Simulation summary

| Crystal | Space group | System | Functional | Remark | Result | measured |
|---|---|---|---|---|---|---|
| Al2MoNaF6 | Fm-3m | lattice parameters set to NaMoTl2F6 values | r²SCAN | - | net spin moment 0.30 μB/atom | - |
| LaAlS2 | P21/m | - | LDA | doubtful: it includes the strain energy of another functional's geometry | formation enthalpy -1.60 eV per atom | - |
| ordered Ba0.5Ca0.5Y2O4 | F-43m | - | LDA | - | mean clamped-ion dielectric constant 3.876; isotropically averaged refractive index n(λ → ∞) 1.969; extraordinary minus ordinary refractive index 0.000 | - |
| TlCdN3O6 | R3 | - | HSE06 | - | calculated minimum direct band gap 3.890 eV | - |
| ordered Ga0.75Al0.25As0.5Sb0.5 | Pmm2 | - | MACE-MPA-0 (machine-learned potential) | - | lowest optical phonon frequency at Γ (imaginary shown as negative) 53.27 cm⁻¹ | - |
| rock-salt CrC | - | (110) in-plane biaxial strain of +0.8% | HSE06 | - | lowest optical phonon frequency at Γ (imaginary shown as negative) 333.0 cm⁻¹ | - |
| BiInSbTe | P-1 | - | GGA-PBEsol | - | avg. distance from Bi to its 6 NNs 3.176 Å | - |
| AlB2-type ScB2 | P6/mmm | - | r²SCAN | - | density of states N(E) averaged over approximately E_F ± 0.2 eV 0.280 states/eV per atom; average Fermi velocity 6.309 10⁵ m/s | - |
| Ba2NiPt2 | P-3m1 | - | rMS-RPBEl | - | density of states N(E) averaged over approximately E_F ± 0.4 eV 0.789 states/eV per atom; enthalpy of mixing ΔH_mix from the P-3m1 end members Ba2Ni3 and Ba2Pt3 -41.07 meV per atom | - |
| Ca2Mg3Pd2 | C2/m | +1% biaxial strain in the (001) plane | r2SCAN+rVV10 | - | density of states N(E) averaged over approximately E_F ± 0.2 eV 0.487 states/eV per atom; E_strained − E_unstrained 1.052 meV per atom; average in-plane stress (tensile positive) 0.681 GPa | - |
| Cr2Mn | Cmcm | +1.6% biaxial strain in the (010) plane | mBEEF | - | calculated band-gap energy 0.00 eV | - |
| Rb2NaInI4 | P2/m | +1.5% biaxial strain in the (100) plane | GGA-PBEsol | - | calculated band-gap energy 2.60 eV | - |
| BiAl4InSb4 | Cm | - | r²SCAN | - | hole effective mass (harmonic mean over directions) 0.158 m₀ | - |
| HfAg2LiNaS4 | P-42m | (001) in-plane biaxial strain of -1% | SCAN | - | calculated minimum direct band gap 2.871 eV | - |
| AlWTa2 | Fm-3m | - | r²SCAN | - | volumetric mass density 14.18 g/cc; mean nearest-neighbor separation 2.793 Å; unit-cell edge length a 6.450 Å; average distance from the Ta site to its 8 nearest neighbors 2.793 Å | - |
| K | Im-3m | +1% biaxial strain in the (001) plane | r²SCAN | - | volumetric mass density 0.844 g/cc; mean nearest-neighbor separation 4.641 Å; shortest K–neighbor distance in the first coordination shell 4.641 Å; largest K–ligand distance in the first coordination shell 4.641 Å; relative change in the (001) interplanar spacing -1.342 % | unstrained K (cubic, Im-3m): density 862 kg/m³ (298 K) |
| CdSr2O3 | Imm2 | - | SevenNet-l3i5 (machine-learned potential) | without LO-TO splitting | ω_max(Γ) 437 cm⁻¹ | - |
| AuMg3N | Pm-3m | - | GGA-PBEsol | - | calculated band-gap energy 0.00 eV | - |
| BiBa4Te2Br | I4/mmm | - | GGA-PBEsol | - | calculated band-gap energy 0.38 eV | - |
| K3GeSe3 | C2/m | - | r²SCAN | - | formation enthalpy -1.17 eV per atom | - |
| WNbS4 | P2/m | - | GFN1-xTB (tight binding) | - | density of states N(E) averaged over approximately E_F ± 0.4 eV 0.659 states/eV per atom; Γ-point frequency of the computational cell's topmost phonon branch 392.9 cm⁻¹ | - |
| Bi2Na3SbTe6 | C2/m | - | GGA-PBEsol | doubtful: it relaxed to a cell whose proportions differ from the given one's by over 8% | electron band mass 0.13 m₀ | - |
| PbB2HfO6 | R-3 | - | HSE06 | - | average volume per atom 12.4 A^3/atom | - |
| Al6PdCa | P4/mmm | - | HSE06 | - | average volume per atom 19.3 A^3/atom | - |